DFT results

* InAlTe₃ (R3m): HSE06+D3 theoretical smallest direct gap 1.827 eV
* Na₂I₃Br (C2/m): HSE06 theoretical smallest direct gap 2.554 eV